DFT results

At the scalar-relativistic LDA level, a neutral B atom interacting with a neutral Xe atom in vacuum (lowest electronic state found, relative to the separate atoms) (remark: not checked against measurements) shows an interaction energy (1 Å apart) of 65.44 eV, an interaction energy (1.1 Å apart) of 44.47 eV, an interaction energy (1.2 Å apart) of 29.76 eV, an interaction energy (1.3 Å apart) of 19.79 eV, an interaction energy (1.4 Å apart) of 13.11 eV and an interaction energy (1.5 Å apart) of 8.672 eV.

At the ωB97M-V with measured sublimation enthalpies level, the Mo deposition reaction MoO2F2(g) + 3/2 HCHO(g) → Mo(s) + 3/2 CO2(g) + 1/2 H2O(g) + 2 HF(g) (remark: this method missed its lab check) shows a reaction enthalpy at 298 K of -1.75 eV.

According to RPBE//rev-vdW-DF2, IrO(CH2CHCH2)(a) → Ir(CH2CHCH2)(a) + O(a) on the Ir(211) facet (remark: this method puts whole depositions too far uphill) has a reaction energy (each species adsorbed separately) of -0.89 eV.

At the scalar-relativistic r2SCAN level, a neutral Sc atom interacting with a neutral Sn atom in vacuum (lowest electronic state found, the interaction energy over the bare nuclei's repulsion) (remark: not checked against measurements) shows a screening function (0.6 Å apart) of 0.0408, a screening function (0.7 Å apart) of 0.0276, a screening function (0.8 Å apart) of 0.0194, a screening function (0.9 Å apart) of 0.0141, a screening function (1 Å apart) of 0.0105 and a screening function (1.1 Å apart) of 0.00787.

According to LAK on r2SCAN geometries, a Zn atom (neighbours O at 1.93, 1.97, 1.97 and 2.18 Å; nearest metal Ga at 2.92 Å; 3.25 Å from the defect) at an O vacancy (charge +1; the missing O was bonded to 2 Ga and 1 Zn; nearest metals Zn at 1.9 Å, Ga at 2.1 Å, Ga at 2.3 Å, Ga at 3.2 Å and Zn at 3.2 Å) in amorphous Ga-Zn oxide (Ga:Zn = 1:1) (remark: a learned potential made the glass; it may ionize in a larger cell; this form is never the stable one in HSE06) has a net s spin on the atom (in its PAW sphere) of 0.005 electrons, a net p spin on the atom (in its PAW sphere) of 0.003 electrons and a net d spin on the atom (in its PAW sphere) of 0.004 electrons.

At the r2SCAN-D4//ωB97X-D3(BJ) level, the gas-phase dissociative ionization e⁻ + THF → C4H7O⁺ (SMILES [CH]1CCCO1) + H + 2 e⁻ (parent molecule: tetrahydrofuran) shows a thermochemical threshold energy at 0 K of 10.02 eV.

According to PBE0-D3(BJ)//ωB97X-D3(BJ), gaseous AlH3(thf) (name: trihydrido(tetrahydrofuran)aluminium) (remark: not checked against measurements; the ion is at best metastable; a dipole-bound anion wouldn't show in this basis) has an adiabatic electron affinity (the anion is in loosely held pieces) of -0.28 eV.

According to hybrid DFT (HSE06), Cl on O's site in amorphous In-Ga oxide (In:Ga = 2:1) (at an O site originally bonded to Ga at 1.86 Å, Ga at 1.94 Å, In at 2.26 Å) (remark: a learned potential made the glass; not checked against measurements; one site in one model; includes a lasting rearrangement of the glass) has a transition level below conduction band (+1/-1) of -1.12 eV.